{"compound": "V2RhGe", "space_group": "P21/m", "method": "r2SCAN", "magnetic moment per atom [μ_B/atom]": 0.1}
{"compound": "C13H9ClF5N", "space_group": "Pc", "method": "r²SCAN + spin-orbit coupling", "electronic band gap at the r2SCAN+SOC level [eV]": 4.36}
{"compound": "Ta3WS8", "space_group": "Imm2", "method": "r²SCAN+rVV10", "formation enthalpy [eV/atom]": -1.1}
{"compound": "Ga2(HPO3)3", "space_group": "P63/m", "method": "r2SCAN", "computed direct band gap deformation potential ∂E_g,dir/∂ln V [eV]": -1.32, "bulk modulus (K) [GPa]": 30.1}
{"compound": "Sc3Pd2Zn7", "space_group": "R-3m", "method": "r2SCAN", "main component V_zz of the EFG tensor at Pd [×10²¹ V/m²]": -0.70, "η_Q(Pd)": 0.00, "magnitude of C_Q(Pd) [MHz]": 11.1, "highest Pd NQR frequency [MHz]": 3.34}
{"compound": "Y5Ni2Zn", "space_group": "I4/mcm", "method": "r2SCAN", "saturation magnetization [T]": 0.020, "spin polarization ratio at the Fermi level [%]": -6}
{"compound": "Y2PdCu", "space_group": "P4/mmm", "method": "r2SCAN", "plasma energy [eV]": 5.50, "rms electron group velocity at E_F [×10⁵ m/s]": 5.93, "ρ·λ [×10⁻¹⁶ Ω m²]": 10.0, "ω_p,min [eV]": 5.32, "ω_p,max [eV]": 5.58, "resistivity × MFP along the best axis [×10⁻¹⁶ Ω m²]": 9.53}
{"compound": "Bi2(SO4)3", "space_group": "C2/c", "method": "r2SCAN", "elastic modulus c46 [GPa]": -2.2}